Pd2FeCo in Imm2 by HSE -> total magnetic moment per atom 1.53 Bohr magnetons per atom